First-principles data

Crystal & Case & Method & Remark & Result \\
\hline
TiO$_2$(001) (anatase, hydroxylated, terminal OH at 4.7 nm⁻²) & surface Ti atom (bonded to 5 O, and to O of the adsorbate; 1.3 Å below the adsorbate-free surface's top heavy atom) beside the adsorbed product of the step O-TiI3* + H2O → O-TiI2(OH)* + HI (earlier: TiI4 binds at O-H and loses I as HI), surface coverage 0.78 nm⁻² & PBEsol ΔSCF on r2SCAN+rVV10 geometries & its lab check passed, but had no case like this; the real surface's full reconstruction is left out; the product may have lower forms; less sure, as electrons probably drifted into a level that the hole pulls down; less sure for a transition metal in a compound & Ti 2p3/2 CLS relative to the substrate component -0.18 eV \\
bare TiN(100) & surface Ti atom (bonded to 5 N, and to F of the adsorbate; level with the adsorbate-free surface's top heavy atom; one of 4 alike) beside the adsorbed product of the step WF6 → WF5* + F*, coverage 0.86 per nm² & r2SCAN ΔSCF on r2SCAN+rVV10 geometries & its lab check passed, but had no case like this; the program warned about the relaxation's electronic state; the product may have lower forms & Ti 2p3/2 CLS relative to the substrate component 0.20 eV; ΔBE_initial(Ti 2p3/2) vs. substrate peak 0.36 eV; relaxation contribution to the Ti 2p3/2 chemical shift with respect to the substrate peak -0.16 eV \\
bare C54-TiSi2(001) & Ti atom (bonded to 4 F, and to 2 Si of the surface) of intact adsorbed TiF4, coverage 0.64 per nm² & PBEsol ΔSCF on r2SCAN+rVV10 geometries & its lab check passed, but had no case like this; the thin slab distorts; the surface is metastable, as it has a lower form; less sure for a transition metal in a compound & Ti 2p3/2 CLS relative to the substrate component 2.20 eV \\